According to r²SCAN+rVV10 with HSE06 band edges, the TiSi2(010) [Fddd]/Ba5Nb4O15(0001) interface (remark: this method failed a lab check: a barrier's change between two metals on one substrate) has an electron barrier of 0.467 eV and a hole barrier of 3.63 eV.
At the r²SCAN+rVV10 with HSE06 band edges level, I4/m Ga2Te5(101) on F-43m ScPdSb(110) shows a valence offset (film less substrate) of -1.09 eV and a conduction offset (film less substrate) of 0.00644 eV.
At the r²SCAN+rVV10 level, a Pd3Te2(010)/CdTe(110) junction shows a shortest distance across of 2.67 Å and an interface dipole of 0.0578 eV.
According to r²SCAN+rVV10, Fm-3m Ni(111) on Fm-3m TiN(100) has a work of separation of 2.56 J/m², a shortest distance across of 2.00 Å and a contact potential of 2.05 eV.